We ran GGA-PBE on trigonal LiAgB2C2 (P-3m1, trigonal) and found that its DOS within ~0.2 eV of EF is 0.040 states/eV per atom. When triclinic HfZr3Se8 (P1, triclinic) is calculated with MACE-MPA-0 (machine-learned potential), the atomic volume is 23 Å³ per atom. We ran PET-OMat-S (machine-learned potential) on Ge3Si5 (Cm) (+1.5% uniaxial strain along [100], other dimensions held) and found that its E_strained − E_unstrained is 2.427 meV atom⁻¹ and its stress along the uniaxial loading direction (positive for tension) is 2.362 GPa. We ran r²SCAN+rVV10 on PbGe3Se4 (Pm) and found that its cell length a is 4.531 Å, its lattice constant b is 3.918 Å, its unit cell dimension c is 11.21 Å, its volumetric mass density is 6.184 g/cc, its ⟨dNN⟩ is 2.585 Å and its ∠(a, c) of the conventional cell is 90.05 degrees. When orthorhombic HfVO4 (Pmn21, orthorhombic) is calculated with PET-OMat-S (machine-learned potential), the atomic volume is 13 Å³ per atom. When cubic Ag2AuAsCl6 (Fm-3m, cubic) is calculated with r²SCAN+D3(BJ), the DOS within ~0.2 eV of EF is 0.114 states/eV per atom. We ran MACE-MPA-0 (machine-learned potential) on trigonal AlB2N2P (P3m1, trigonal) and found that its stiffness matrix element C44 is 89.96 GPa, its VRH Poisson's ratio is 0.340, its polycrystalline P-wave velocity is 9.954 km/s, its transverse elastic wave velocity in the polycrystal is 4.903 km/s and its θD from elastic constants is 770.0 K. We ran GFN1-xTB (tight binding) on NbTi3O8 (C2/m) (+2.4% biaxial strain in the (001) plane, other dimensions held) and found that its DOS within ~0.4 eV of EF is 0.413 states/eV per atom, its E_strained − E_unstrained is 11.18 meV atom⁻¹ and its average in-plane normal stress (+ tensile, − compressive) is 7.291 GPa. When tetragonal Zn2CdHgSe4 (P-42m, tetragonal) is calculated with PET-OMat-S (machine-learned potential), the atomic volume is 27 Å³ per atom. We ran r²SCAN on NbTi2W3N6 (P3m1) (at 2.5 GPa) and found that its atomic volume is 10 Å³ per atom. We ran GGA-PBEsol on monoclinic TaNb2CN2 (C2/m, monoclinic) and found that its computed band gap is 0.0 eV. When BNO4 (P21) (at 15 GPa) is calculated with HSE06@PBE, the computed min. direct gap is 8.552 eV. When orthorhombic SiGe7 (Amm2, orthorhombic) (shear strain of +2.4% between the [100] and [010] directions) is calculated with GFN1-xTB (tight binding), the E_strained − E_unstrained is 1.205 meV atom⁻¹ and the shear stress σs is 0.669 GPa. We ran r²SCAN+rVV10 on trigonal Ge2Au2Te5 (P-3m1, trigonal) (in the Ge2V2Te5 lattice) and found that its DOS within ~0.2 eV of EF is 0.423 states/eV per atom. When tetragonal InGa6AlN8 (P-42m, tetragonal) ((001) biaxial strain, ε = +1.2%) is calculated with MACE-MPA-0+D3(BJ) (machine-learned potential), the atomic volume is 12 Å³ per atom. When monoclinic Ni2Cu3Al (Pm, monoclinic) ((001) biaxial strain, ε = +2.4%) is calculated with GGA-PBE, the maximum distance from Ni to its first-shell neighbors is 2.689 Å and the out-of-plane strain normal to (001) is -1.687 %. We ran LDA on monoclinic SrSnS2 (P21/c, monoclinic) (in the BaSnS2 lattice) and found that its hole effective mass mh* harmonically averaged over directions is 0.271 m_0. We ran rev-vdW-DF2 on trigonal InBNSb (P3m1, trigonal) and found that its volumetric mass density is 6.450 g/cc, its ⟨dNN⟩ is 2.162 Å, its cell length a is 3.109 Å, its unit cell dimension c is 16.08 Å and its avg. NN distance at the Sb site (3 neighbors) is 2.265 Å. When monoclinic Sn3CdO4 (C2/m, monoclinic) is calculated with LDA (remark: doubtful: it relaxed to a cell whose proportions differ from the given one's by over 8%), the atomic volume is 16 Å³ per atom. Experiment gives unstrained Cu3AsS4 (enargite, Pmn21) a band gap of 1.28 eV. We ran GGA-PBEsol on enargite Cu3AsS4 ((001) biaxial strain, ε = +0.75%) and found that its computed band gap is 0.0 eV. When an ultrathin sheet of tin monoxide (SnO) is calculated with GGA-PBE, the E_vac − E_CBM is 2.0 eV. We ran r²SCAN on monoclinic Mg4ZnCdO6 (Pm, monoclinic) ((001) biaxial strain, ε = -0.5%) and found that its cell length a is 5.262 Å, its lattice constant b is 3.027 Å, its unit cell dimension c is 7.508 Å, its volumetric mass density is 5.153 g/cc, its ⟨dNN⟩ is 2.107 Å and its minimum first-shell distance around Mg is 2.063 Å. When tetragonal PbZn2Ge2 (I4/mmm, tetragonal) is calculated with WC, the DOS within ~0.2 eV of EF is 0.305 states/eV per atom. When Pt6AgIn (P4/mmm) (-1% biaxial strain in the (110) plane) is calculated with r²SCAN, the out-of-plane strain normal to (110) is 1.346 %. When Cs2PbSnBr6 (Fm-3m) (+1.6% uniaxial strain along [001], other dimensions held) is calculated with LDA, the computed band gap is 0.6 eV. We ran GGA-PBEsol on YSc2AlN4 (I4/mmm) (remark: doubtful: the gap is so narrow that the bands may be inverted) and found that its hole effective mass mh* harmonically averaged over directions is 0.373 m_0. When orthorhombic W2MoReS8 (Imm2, orthorhombic) is calculated with r²SCAN (remark: doubtful: it includes the strain energy of another functional's geometry), the ΔEf is -0.8 eV atom⁻¹. As measured, unstrained K2SiF6 (Fm-3m) has a refractive index of 1.339 (single crystal, at 589 nm, 298 K). We ran r²SCAN on cubic potassium hexafluorosilicate (Fm-3m, cubic) (+1.5% [111] uniaxial strain) and found that its lowest optical phonon frequency at Γ (imaginary shown as negative) is 61.07 1/cm, its ⟨ε∞⟩ is 1.857, its direction-averaged n(0) is 1.363 and its Δn (ne − no) is 0.000. We ran WC on trigonal NiCo5Pd2 (P3m1, trigonal) and found that its DOS within ~0.2 eV of EF is 0.937 states/eV per atom, its spin polarization near the Fermi level is -56.68 % and its largest on-site spin moment is 1.782 μ_B. When MgAlSe2I (P2/m) is calculated with PET-MAD-S 1.6 (machine-learned potential) (remark: without LO-TO splitting), the highest Γ-point phonon frequency is 387 1/cm. When rhombohedral ScBi2AlO6 (R-3, rhombohedral) is calculated with GGA-PBEsol, the bulk modulus B0 is 127 GPa. We ran GGA-PBEsol on monoclinic Y6ScInN8 (C2/m, monoclinic) ((001) biaxial strain, ε = +1%) and found that its atomic volume is 14 Å³ per atom.